Computed values

Bi1 Cs4 F12 Pb2 Tl1 in R-3, #148 was studied in r²SCAN with spin-orbit coupling, where its spin splitting at the valence edge in r2SCAN equals 0.000 meV, its linear coefficient of the valence edge's spin splitting in r2SCAN equals 0.00 eV Å, its share of Rashba's pattern in the valence edge's spins in r2SCAN equals 0.00 %, its spin splitting at the conduction edge in r2SCAN equals 0.000 meV and its linear coefficient of the conduction edge's spin splitting in r2SCAN equals 0.00 eV Å. Within r²SCAN with spin-orbit coupling, CaCdIn(OH)S3 in R-3m is found to have a spin splitting at the valence edge in r2SCAN of 0.000 meV, a linear coefficient of the valence edge's spin splitting in r2SCAN of 0.00 eV Å, a share of Rashba's pattern in the valence edge's spins in r2SCAN of 0.00 %, a spin splitting at the conduction edge in r2SCAN of 0.000 meV and a linear coefficient of the conduction edge's spin splitting in r2SCAN of 0.00 eV Å. Bi2Mg16Cd7Te23 in P1 was studied in r²SCAN with spin-orbit coupling, where its spin splitting at the valence edge in r2SCAN equals 20 meV, its linear coefficient of the valence edge's spin splitting in r2SCAN equals 0.30 eV Å, its share of Rashba's pattern in the valence edge's spins in r2SCAN equals 10 %, its share of the valence edge's spins on one axis in r2SCAN equals 57 % and its overall share of the valence edge's spins on one axis in r2SCAN equals 57 %.